Simulation summary

| Compound | Space group | System | Functional | Remark | Computed largest energy gap near the Fermi level [eV] | Computed energy separation between the highest filled and lowest empty states [eV] |
|---|---|---|---|---|---|---|
| triclinic Sr3Hf3HO8 | P1 | close dopant pair | BEEF-vdW | doubtful: the cells may differ in a second way, such as a distortion that only some of them made, so their differences needn't come from the stated change | 3.326 | 0.286 |